When Rb$_{2}$TeS (Pnma, No. 62) is calculated with r2SCAN+rVV10 shifted to the HSE06 gap, the computed offset of the absorption onset above the band gap is 0.29 eV, the direct absorption onset at α = 10 μm⁻¹ is 3.20 eV, the α$_{dir}$(589 nm) is 0.00 per μm and the ideal solar cell efficiency η (thickness L = 0.5 μm, direct absorption) is 4.5 %.

When La$_{2}$CuSi (Amm2, No. 38) is calculated with DFT (r2SCAN), the density of states at the Fermi level is 0.67 per eV per atom.

We ran DFT (r2SCAN) on Sc2NiPt3 (Cmmm) and found that its worst-axis ρ$_{0λ}$ is 21.2 ×10⁻¹⁶ Ω m².

When La$_{6}$AsSe$_{5}$ (C2/m, No. 12) is calculated with r2SCAN+rVV10, the N_5d(E$_{F}$) of La in states/(eV·La atom) is 0.78, the N_4f(E$_{F}$) of La in states/(eV·La atom) is 0.18, the N_4s(E$_{F}$) of As in states/(eV·As atom) is 0.002, the N_4p(E$_{F}$) of As in states/(eV·As atom) is 0.085 and the N_4p(E$_{F}$) of Se in states/(eV·Se atom) is 0.061.

When La$_{3}$BiSn$_{4}$O$_{14}$ (R$\bar{3}$m, No. 166) is calculated with DFT (r2SCAN), the shear modulus of elasticity is 83.5 GPa, the Young's modulus of elasticity is 216 GPa, the Poisson ratio is 0.29, the crystal density is 7.18 g/cm³, the modulus of hydrostatic compression is 173 GPa and the universal anisotropic index is 0.01.

We ran r2SCAN+rVV10 on TlSrPS$_{4}$ (Pnma, No. 62) and found that its shear modulus of elasticity is 11.9 GPa, its Young's modulus of elasticity is 31.2 GPa, its Poisson ratio is 0.32, its crystal density is 4.23 g/cm³, its modulus of hydrostatic compression is 27.8 GPa and its universal anisotropic index is 2.6.

When Tb$_{5}$Ge$_{3}$B (P6$_{3}$/mcm, No. 193) is calculated with DFT (r2SCAN), the crystal density is 8.20 g/cm³.

When In2GeTe6 (C2/c) is calculated with r2SCAN+rVV10, the bulk modulus B$_{0}$ is 16 GPa.